Computed values

Compound & Symmetry & System & Method & Remark & Result \\
\hline
orthorhombic VAu$_{4}$ & Fmmm, #69 & - & DFT (r2SCAN) & - & lattice parameter along the a axis 4.067 angstrom; b lattice parameter 4.078 angstrom; lattice parameter c 20.48 angstrom \\
monoclinic RbNa$_{4}$I$_{5}$ (100) surface & C2/m, #12 & 13.4 Å slab & DFT (PBEsol) & - & calculated electronic band gap 3.24 eV \\
rhombohedral IrRh$_{2}$Pt (11$\bar{2}$0) surface & R$\bar{3}$m, #166 & 6.8 Å slab & SevenNet-0 (machine-learned potential) & - & specific surface energy 2.19 J m-2 \\
orthorhombic TaPtSi & Pnma, #62 & - & vdW-DF3-opt1 & - & ΔE$_{f}$ -0.70 eV per atom \\
cubic Ta$_{4}$InSe$_{4}$S$_{4}$ (001) surface & F$\bar{4}$3m, #216 & 10.4 Å slab & hybrid DFT (HSE06) & - & calculated electronic band gap 0.00 eV \\
monoclinic AlBiS$_{2}$ (010) surface & P2/c, #13 & 10.5 Å slab & DFT (r2SCAN) & - & N(E) within ~0.2 eV of E$_{F}$ 0.099 states/eV per atom \\
trigonal Ga$_{6}$P$_{5}$As (10$\bar{1}$0) surface & P31m, #157 & 11.6 Å slab & DFT (r2SCAN) & - & conduction band minimum below the vacuum level 3.83 eV \\
monoclinic Sc$_{3}$In$_{3}$Ga$_{2}$N$_{8}$ & Cm, #8 & neutral V$_{N}$ center (site 5 of 8), relative to the pure elements, supercell of 48 atoms & DFT (r2SCAN) & - & defect formation energy 2.74 eV \\
orthorhombic AgHS & Aem2, #39 & 2D sheet, 4 monolayers & HISS & - & calculated direct band gap 3.317 eV; hole effective mass m$_{h}$* harmonically averaged over directions 0.392 mₑ \\
trigonal Hf$_{4}$ZrS$_{8}$Te$_{2}$ & P3m1, #156 & - & rev-vdW-DF2 & - & N(E) within ~0.4 eV of E$_{F}$ 0.235 states/eV per atom \\
MgPd2Sb & Fm-3m & (110) surface, 6.8 Å film & hybrid DFT (HSE06) & - & calculated electronic band gap 0.00 eV \\
monoclinic InRhF$_{6}$ & C2/m, #12 & 2D sheet, layer number N = 1 & rVV10 & - & cleaving energy 0.32 J m-2 \\
Sr3Ca3As4P2 & P-62m & Sn substituting for P, 1 in 6 & DFT (PBEsol) & doubtful & total spin magnetic moment of the cell 0.245 Bohr magnetons; largest single-site spin moment (m$_{max}$) 0.035 Bohr magnetons \\
Sn2GeTeSe3 & Cm & - & DFT (PBEsol) & - & N(E) within ~0.4 eV of E$_{F}$ 0.355 states/eV per atom; Hill-averaged shear modulus G$_{H}$ 15.71 GPa; polycrystalline Young's modulus (Hill) 42.36 GPa; highest Γ-point phonon frequency of the simulation cell 189.4 1/cm; mixing energy relative to Sn$_{2}$GeTe$_{4}$ and Sn$_{2}$GeSe$_{4}$ in the C2/m structure 8.371 meV atom⁻¹; ν$_{H}$ 0.348 \\
tetragonal Ga$_{2}$S$_{2}$Te & I4$_{1}$md, #109 & - & hybrid DFT (HSE06) & - & calculated maximum bandgap in the neighbourhood of the Fermi energy 3.046 eV; calculated energy gap between occupied and unoccupied states 3.046 eV \\
rhombohedral Cd$_{2}$HfSnO$_{6}$ & R3, #146 & Al$_{Sn}$ center, 1-in-4 replacement & optPBE-vdW & doubtful: the moment doesn't fit the electron count, so bands are partly filled on this k-mesh & total spin magnetic moment of the cell 0.852 Bohr magnetons; largest single-site spin moment (m$_{max}$) 0.083 Bohr magnetons \\